Relaxed structures from a DFT study of a single Ag adatom on monolayer h-BN under 1.5% of biaxial tension

They can include metastable forms and reference structures, such as a clean host or a free molecule. Learned potentials proposed many of the starting structures, and made any amorphous part.

A clean slab (25 B and 25 N atoms), relaxed in r2SCAN+rVV10:
50
Lattice="12.685 0 0 6.3425 10.9855 0 0 0 15.5" pbc="T T F"
B 0 0 2
B 2.537 0 2
B 5.074 0 2
B 7.611 0 2
B 10.148 0 2
N 1.268 0.732 2
N 3.805 0.732 2
N 6.342 0.732 2
N 8.88 0.732 2
N 11.416 0.732 2
B 1.268 2.197 2
B 3.805 2.197 2
B 6.343 2.197 2
B 8.88 2.197 2
B 11.417 2.197 2
N 2.537 2.929 2
N 5.074 2.929 2
N 7.611 2.929 2
N 10.148 2.929 2
N 12.685 2.929 2
B 2.537 4.394 2
B 5.074 4.394 2
B 7.611 4.394 2
B 10.148 4.394 2
B 12.685 4.394 2
N 3.805 5.127 2
N 6.343 5.127 2
N 8.88 5.127 2
N 11.416 5.127 2
N 13.954 5.127 2
B 3.805 6.591 2
B 6.343 6.591 2
B 8.88 6.591 2
B 11.416 6.591 2
B 13.954 6.591 2
N 5.074 7.324 2
N 7.611 7.324 2
N 10.148 7.324 2
N 12.685 7.324 2
N 15.222 7.324 2
B 5.074 8.788 2
B 7.611 8.788 2
B 10.148 8.788 2
B 12.685 8.788 2
B 15.222 8.788 2
N 6.343 9.521 2
N 8.88 9.521 2
N 11.416 9.521 2
N 13.954 9.521 2
N 16.491 9.521 2

A clean slab (25 B and 25 N atoms), relaxed in rev-vdW-DF2:
50
Lattice="12.7347 0 0 6.3673 11.0286 0 0 0 15.5608" pbc="T T F"
B 0 0 2.008
B 2.547 0 2.008
B 5.094 0 2.008
B 7.641 0 2.008
B 10.188 0 2.008
N 1.273 0.735 2.008
N 3.82 0.735 2.008
N 6.367 0.735 2.008
N 8.914 0.735 2.008
N 11.461 0.735 2.008
B 1.273 2.206 2.008
B 3.82 2.206 2.008
B 6.367 2.206 2.008
B 8.914 2.206 2.008
B 11.461 2.206 2.008
N 2.547 2.941 2.008
N 5.094 2.941 2.008
N 7.641 2.941 2.008
N 10.188 2.941 2.008
N 12.735 2.941 2.008
B 2.547 4.411 2.008
B 5.094 4.411 2.008
B 7.641 4.411 2.008
B 10.188 4.411 2.008
B 12.735 4.411 2.008
N 3.82 5.147 2.008
N 6.367 5.147 2.008
N 8.914 5.147 2.008
N 11.461 5.147 2.008
N 14.008 5.147 2.008
B 3.82 6.617 2.008
B 6.367 6.617 2.008
B 8.914 6.617 2.008
B 11.461 6.617 2.008
B 14.008 6.617 2.008
N 5.094 7.352 2.008
N 7.641 7.352 2.008
N 10.188 7.352 2.008
N 12.735 7.352 2.008
N 15.282 7.352 2.008
B 5.094 8.823 2.008
B 7.641 8.823 2.008
B 10.188 8.823 2.008
B 12.735 8.823 2.008
B 15.282 8.823 2.008
N 6.367 9.558 2.008
N 8.914 9.558 2.008
N 11.461 9.558 2.008
N 14.008 9.558 2.008
N 16.555 9.558 2.008

A clean slab (25 B and 25 N atoms), relaxed in PBEsol:
50
Lattice="12.7063 0 0 6.3531 11.004 0 0 0 15.526" pbc="T T F"
B 0 0 2.003
B 2.541 0 2.003
B 5.082 0 2.003
B 7.624 0 2.003
B 10.165 0 2.003
N 1.271 0.734 2.003
N 3.812 0.734 2.003
N 6.353 0.734 2.003
N 8.894 0.734 2.003
N 11.436 0.734 2.003
B 1.271 2.201 2.003
B 3.812 2.201 2.003
B 6.353 2.201 2.003
B 8.894 2.201 2.003
B 11.436 2.201 2.003
N 2.541 2.934 2.003
N 5.082 2.934 2.003
N 7.624 2.934 2.003
N 10.165 2.934 2.003
N 12.706 2.934 2.003
B 2.541 4.402 2.003
B 5.082 4.402 2.003
B 7.624 4.402 2.003
B 10.165 4.402 2.003
B 12.706 4.402 2.003
N 3.812 5.135 2.003
N 6.353 5.135 2.003
N 8.894 5.135 2.003
N 11.436 5.135 2.003
N 13.977 5.135 2.003
B 3.812 6.602 2.003
B 6.353 6.602 2.003
B 8.894 6.602 2.003
B 11.436 6.602 2.003
B 13.977 6.602 2.003
N 5.082 7.336 2.003
N 7.624 7.336 2.003
N 10.165 7.336 2.003
N 12.706 7.336 2.003
N 15.248 7.336 2.003
B 5.082 8.803 2.003
B 7.624 8.803 2.003
B 10.165 8.803 2.003
B 12.706 8.803 2.003
B 15.248 8.803 2.003
N 6.353 9.537 2.003
N 8.894 9.537 2.003
N 11.436 9.537 2.003
N 13.977 9.537 2.003
N 16.518 9.537 2.003
